## Ti2CuAl3 intermetallic in Cmmm, #65, same cell size and shape as Ti2PtAl3
DFT-r2SCAN results
mean distance to the nearest neighbour: 2.742 Å
mean distance from the Cu site to its 12 nearest neighbours: 2.774 Å